When MgAg4In (C2/m) is calculated with r2SCAN meta-GGA, the shear modulus is 19 GPa and the Young's modulus is 52 GPa.

We ran r2SCAN meta-GGA on Cu3GaS4 (I-42m) and found that its shear modulus is 25 GPa and its Young's modulus is 69 GPa.

We ran r2SCAN meta-GGA on TaHfAs (Pnma) and found that its shear modulus is 93 GPa and its Young's modulus is 239 GPa.

We ran r2SCAN meta-GGA on θ-TaN (P-6m2) and found that its shear modulus is 258 GPa and its Young's modulus is 625 GPa. In the lab, TaN (hcp) shows a Young's modulus of 575.6 GPa.

We ran r²SCAN+rVV10 on WMg3N4 (Pmn21) and found that its shear modulus is 61 GPa and its Young's modulus is 158 GPa.

When Ti2Ni3Be (P63/mmc) is calculated with r2SCAN meta-GGA, the shear modulus is 89 GPa and the Young's modulus is 229 GPa.

We ran r²SCAN+rVV10 on Zr2PS2 (R-3m) and found that its shear modulus is 32 GPa and its Young's modulus is 79 GPa.

When FeTaB (P-62m) is calculated with r2SCAN meta-GGA, the shear modulus is 187 GPa and the Young's modulus is 454 GPa.

When La5Ge2C2 (Pbam) is calculated with r²SCAN+rVV10, the shear modulus is 31 GPa and the Young's modulus is 80 GPa.

We ran r²SCAN+rVV10 on InTlTe (P3m1) and found that its shear modulus is 12 GPa and its Young's modulus is 32 GPa.

We ran r2SCAN meta-GGA on AuCdSb (F-43m) and found that its shear modulus is 17 GPa and its Young's modulus is 48 GPa.

When Ti5Se (C2/m) is calculated with r2SCAN meta-GGA, the shear modulus is 38 GPa and the Young's modulus is 103 GPa.

When ZrY3O6 (R-3) is calculated with r²SCAN+rVV10, the shear modulus is 62 GPa and the Young's modulus is 164 GPa.

When Zn4Li10O9 (P42/nmc) is calculated with r2SCAN meta-GGA, the shear modulus is 62 GPa and the Young's modulus is 156 GPa.

When TbMgSb (I4/mmm) is calculated with r²SCAN+rVV10, the shear modulus is 40 GPa and the Young's modulus is 100 GPa.

We ran DFT (PBEsol) on Sc4C2As (Cmcm) and found that its shear modulus is 76 GPa and its Young's modulus is 189 GPa.

When Ag2ZnGeSeS3 (Cm) is calculated with r²SCAN+rVV10, the shear modulus is 19 GPa and the Young's modulus is 51 GPa.

When Fe2Ca2O7 (Fd-3m) is calculated with r2SCAN meta-GGA, the shear modulus is 99 GPa and the Young's modulus is 247 GPa.

We ran r2SCAN meta-GGA on GaScO3 (R3c) and found that its shear modulus is 83 GPa and its Young's modulus is 219 GPa.

We ran r²SCAN+rVV10 on Fe7Ge3 (R-3m) and found that its shear modulus is 28 GPa and its Young's modulus is 79 GPa.

We ran r²SCAN+rVV10 on ScB12 (Fm-3m) and found that its shear modulus is 203 GPa and its Young's modulus is 468 GPa.

We ran r2SCAN meta-GGA on Rh4Zr3Si4 (Immm) and found that its shear modulus is 96 GPa and its Young's modulus is 248 GPa.

When HgMg3S4 (I-42m) is calculated with r²SCAN+rVV10, the shear modulus is 19 GPa and the Young's modulus is 51 GPa.

When TiV2N (I4/mmm) is calculated with r2SCAN meta-GGA, the shear modulus is 128 GPa and the Young's modulus is 324 GPa.

When Sc9Sb5O5 (P4/n) is calculated with r²SCAN+rVV10, the shear modulus is 48 GPa and the Young's modulus is 123 GPa.

When W3Ta5 (P4/mmm) is calculated with r²SCAN+rVV10, the shear modulus is 68 GPa and the Young's modulus is 187 GPa.

When Hf2SmN3 (P-3m1) is calculated with r2SCAN meta-GGA, the shear modulus is 153 GPa and the Young's modulus is 376 GPa.

We ran r2SCAN meta-GGA on Cu7Ag3 (P4/mmm) and found that its shear modulus is 28 GPa and its Young's modulus is 80 GPa.

We ran r2SCAN meta-GGA on Nb4SrO6 (P4/mmm) and found that its shear modulus is 119 GPa and its Young's modulus is 299 GPa.

We ran r²SCAN+rVV10 on RuIn24As7Se24 (P1) and found that its shear modulus is 18 GPa and its Young's modulus is 46 GPa.

When YPd6Ga4 (P-6m2) is calculated with r2SCAN meta-GGA, the shear modulus is 42 GPa and the Young's modulus is 115 GPa.

When Co6H (P-31m) is calculated with r2SCAN meta-GGA, the shear modulus is 108 GPa and the Young's modulus is 278 GPa.